Calculated properties

Compound	System	Functional	Intensity-weighted mean harmonic frequency [cm^-1]
hydrogen-terminated Si(110) surface	band of the bend of SiH bonded to Ge and two Si (2 modes per cell) at the reacting site before the step H* + H* → H2(g) (at two bonded surface atoms (Ge-H and Ge-H)), 1.3 nm² per periodic cell	DFT-PBEsol	592